Calculated properties

When interstitial O in amorphous In-Ga-Zn oxide (In:Ga:Zn = 4:1:1) (at a site where it rests at charge 0 as a peroxide ion, with O bonded to Ga at 2.00 Å, In at 2.26 Å, Zn at 2.30 Å, and O bonded to Zn at 1.99 Å, Ga at 2.03 Å, In at 2.28 Å, Fermi level at the conduction band minimum, against ½O2) is calculated with r2SCAN (remark: a learned potential made the glass; not checked against measurements, and a related check on crystals missed; a single hole may be bound too weakly; one site in one model; includes a lasting rearrangement of the glass), the formation energy of the defect in the -1 charge state is -0.07 eV. We ran optB88-vdW//rev-vdW-DF2 on NH2NH coadsorbed with EtCp on Ir(111) (EtCp preadsorbed at 1.2 nm⁻²) (1.61 nm² cell) (remark: the same calculation in rev-vdW-DF2 missed its lab check on clean surfaces) and found that its formation energy referenced to gas-phase NH3 and H2 is 0.77 eV. When COOH* on Mo(110) at an acac precoverage of 2.3 nm⁻² (1.75 nm² cell, acac: acetylacetonate) is calculated with optB88-vdW//rev-vdW-DF2 (remark: the same calculation in rev-vdW-DF2 missed its lab check on clean surfaces; the layer has a lower arrangement that the search missed), the formation energy (gas-phase references: H2O, CH4, H2) is 0.93 eV. We ran RPBE//rev-vdW-DF2 on CH3CC_ad on the RhAl(110) facet terminated by both Al and Rh and already bearing AlCl at a surface density of 4.9 nm⁻² (1.01 nm² cell) (remark: the same calculation in rev-vdW-DF2 missed its lab check on clean surfaces) and found that its formation energy referenced to gas-phase CH4 and H2 is 5.02 eV and its weakening of adsorption relative to the clean surface (positive if weaker) is 0.62 eV. When near-interfacial O_i defect in an a-Al2O3/a-InGaZn4O7 stack (4.4 Å into the amorphous Al2O3 from interface 1, bonded to 3 Al at charge +2, bonded to 4 Al at charge -2, Fermi level at the VBM of amorphous InGaZn4O7, against O2 molecules) is calculated with HSE06 (remark: one site in one model; the defect moves or rebonds away from this site; its depth differs with its charge; not checked against measurements), the formation energy, charge state +1 is 0.10 eV. When SiCl3 adsorbed on Ni-terminated δ-Ni2Si(100) (axes b < a < c) precovered with 7.6 O per nm² (1.05 nm² cell) is calculated with optB88-vdW//rev-vdW-DF2 (remark: the same calculation in rev-vdW-DF2 missed its lab check on clean surfaces; the surface itself rearranges; the layer rearranges into a higher form than its reference, and a lower one may exist; the layer has a lower arrangement that the search missed; may include a further rebuilding of the surface), the formation energy (gas-phase references: HCl, SiH4, H2) is -3.78 eV and the weakening of adsorption relative to the clean surface (positive if weaker) is 0.26 eV. When a Si vacancy near the SiO2/4H-SiC(1-100) interface (1.1 Å into the 4H-SiC from interface 2, at a site bonded to 3 C + 1 O, Fermi level at the VBM of 4H-SiC, against Si) is calculated with HISS (remark: one site in one model; includes a wider rearrangement of the stack; its rebonding leaves an atom further out short of a bond; not converged with the cell's size; not checked against measurements), the formation energy, charge state -3 is 16.91 eV and the formation energy, charge state -4 is 21.23 eV. When SiOC(CF3)(CHC(CF3)(O)) adsorbed on Rh(100) is calculated with RPBE//rev-vdW-DF2 (remark: the same calculation in rev-vdW-DF2 missed its lab check), the ΔE_f (references: H2O(g), CH4(g), SiH4(g), HF(g), H2(g)) is 9.54 eV. We ran rev-vdW-DF2 on SiHCl2 adsorbed on the CH2CHCH2-precovered Si-terminated NiSi2(111) surface (5.2 CH2CHCH2/nm²) (1.15 nm² cell) (remark: this method missed its lab check on clean surfaces; the surface itself rearranges; the layer has a lower arrangement that the search missed; the search may have missed a lower arrangement of the layer) and found that its formation energy (gas-phase references: HCl, SiH4, H2) is -1.42 eV and its weakening of adsorption relative to the clean surface (positive if weaker) is 1.01 eV. When adsorbed RuHCl3 on Al/Ru-terminated RuAl(110) is calculated with r2SCAN+rVV10//rev-vdW-DF2 (remark: the same calculation in rev-vdW-DF2 missed its lab check; the slab's lower magnetic state isn't used), the formation energy E_f with respect to solid ruthenium and gaseous HCl and H2 is -3.44 eV. We ran HSE06 on interstitial O near the interface of HfO2/SiO2 on Si(110) (0.7 Å into the amorphous SiO2 from interface 1, the upper (110) face of Si against SiO2, bonded to 2 Si at charge 0, bonded to 2 Si at charge -2, Fermi level at the VBM of Si, against O2 molecules) (remark: one site in one model; its rebonding leaves an atom further out short of a bond; its depth differs with its charge; not checked against measurements) and found that its formation energy, charge state -1 is 0.11 eV and its formation energy, charge state -2 is 1.20 eV. We ran r2SCAN on interstitial-type H defect near the interface of an orthorhombic HfO2(100) layer on non-crystalline SiO2 (1.9 Å into the amorphous SiO2 from interface 1, bonded to 1 O at charge +1, bonded to 1 Si at charge -1, Fermi level at the VBM of orthorhombic HfO2, against H2 molecules) (remark: one site in one model; not checked against measurements) and found that its formation energy, charge state +1 is -3.12 eV. We ran r2SCAN on interstitial hydrogen close to the interface between pseudomorphic In0.5Ga0.5As and InP(001) (1.1 Å into the InP from interface 1, bonded to 1 P at charge +1, bonded to 2 In at charge -1, Fermi level at the VBM of In0.5Ga0.5As, against H2 molecules) (remark: one site in one model; its depth differs with its charge; not checked against measurements) and found that its formation energy, charge state +1 is 0.76 eV. We ran r2SCAN on near-interface Zn_Al in an a-Al2O3/a-InGa3Zn2O8 stack (0.2 Å into the amorphous Al2O3 from interface 2, at a site bonded to 4 O, Fermi level at the VBM of amorphous InGa3Zn2O8, against hcp Zn and fcc Al) (remark: one site in one model; not checked against measurements) and found that its formation energy, charge state +1 is 5.21 eV, its formation energy, charge state 0 is 5.56 eV and its formation energy, charge state -1 is 6.20 eV. We ran r2SCAN+rVV10//rev-vdW-DF2 on the SiH2Cl adsorbate on a tetragonal MoSi2(112) slab with Si termination and a pre-existing F adlayer of 16.9 atoms nm⁻² (1.24 nm² cell) (remark: the same calculation in rev-vdW-DF2 missed its lab check on clean surfaces; the surface itself rearranges; the layer rearranges into a higher form than its reference, and a lower one may exist; the layer has a lower arrangement that the search missed; may include a further rebuilding of the surface) and found that its formation energy (gas-phase references: SiH4, HCl, H2) is -0.10 eV. When CuCp adsorbed on Al/Cu-terminated θ-CuAl2(101) is calculated with r2SCAN+rVV10//rev-vdW-DF2 (remark: the same calculation in rev-vdW-DF2 missed its lab check), the formation energy E_f with respect to solid copper and gaseous CH4 and H2 is 5.60 eV. When interstitial O near the SiO2/Si(001) interface with 1.5% in-plane biaxial tension (8.3 Å into the Si from interface 1, bonded to 2 Si at charge 0, Fermi level at the VBM of Si, against O2 molecules) is calculated with r2SCAN (remark: one site in one model; not checked against measurements), the formation energy, charge state 0 is -3.06 eV. When the N dopant at the O site of amorphous Ga-Zn-O with cation ratio Ga:Zn = 1:1 (at an O site originally bonded to Ga at 1.85 Å, Ga at 1.86 Å, Ga at 1.87 Å, Fermi level at the conduction band minimum, against ½N2 and ½O2) is calculated with HISS (remark: a learned potential made the glass; not checked against measurements, and a related check on crystals missed; a single hole may be bound too weakly; one site in one model), the formation energy of the defect in the 0 charge state is 4.87 eV. We ran HSE06 on H_i in the interfacial region of Si4O5N2 on Si(001) (0.0 Å into the amorphous Si4O5N2 from interface 1, bonded to 1 Si at charge +1, bonded to 1 Si at charge -1, Fermi level at the VBM of Si, against H2 molecules) (remark: one site in one model; includes a wider rearrangement of the stack; not converged with the cell's size; not checked against measurements) and found that its formation energy, charge state -1 is 0.90 eV. We ran r2SCAN+rVV10//rev-vdW-DF2 on adsorbed CH2CHCHCH on Hf/N-terminated HfN(100) (remark: the same calculation in rev-vdW-DF2 missed its lab check) and found that its formation energy referenced to gas-phase CH4 and H2 is 3.60 eV. We ran r2SCAN+rVV10//rev-vdW-DF2 on Ru(CO) on O-precovered Ru(10-15) (11.8 O/nm²) (1.35 nm² cell) (remark: the same calculation in rev-vdW-DF2 missed its lab check on clean surfaces; the layer rearranges into a higher form than its reference, and a lower one may exist; the search may have missed a lower arrangement of the layer) and found that its formation energy referenced to solid Ru and gas-phase CH4, H2O and H2 is 1.65 eV and its weakening of adsorption relative to the clean surface (positive if weaker) is 0.46 eV. When interstitial O near SiO2 on polar GaN faces (0.2 Å into the GaN from interface 1, the Ga face, (0001), of GaN against SiO2, bonded to 2 Ga + 1 N at charge +2, bonded to 3 Ga at charge -2, Fermi level at the VBM of GaN, against O2 molecules) is calculated with HISS (remark: one site in one model; not checked against measurements), the formation energy, charge state +2 is -0.81 eV, the formation energy, charge state +1 is -0.98 eV, the formation energy, charge state 0 is 0.00 eV, the formation energy, charge state -1 is 3.04 eV and the formation energy, charge state -2 is 5.57 eV. We ran r2SCAN on H_i in the interfacial region of GeO2 on Ge(001) (2.5 Å into the Ge from interface 2, bonded to 1 O at charge +1, bonded to 1 Ge at charge -1, Fermi level at the VBM of Ge, against H2 molecules) (remark: one site in one model; includes a wider rearrangement of the stack; not checked against measurements) and found that its formation energy, charge state 0 is 1.35 eV and its formation energy, charge state -1 is 1.32 eV. When Mo(CH3NCH2) adsorbed on Si-terminated Mo3Si(110) precovered with 17.7 Si per nm² (1.35 nm² cell) is calculated with optB88-vdW//rev-vdW-DF2 (remark: the same calculation in rev-vdW-DF2 missed its lab check on clean surfaces; the surface itself rearranges; the search may have missed a lower arrangement of the layer), the formation energy referenced to solid Mo and gas-phase CH4, NH3 and H2 is 1.43 eV and the weakening of adsorption relative to the clean surface (positive if weaker) is -0.69 eV.